SiTeS (C2) by PBEsol+D3 (remark: doubtful: the cell and its end members may not have kept one structure) → ΔH_mix relative to SiS2 (Ibam) and SiTe2 (Ibam) 32.67 meV atom⁻¹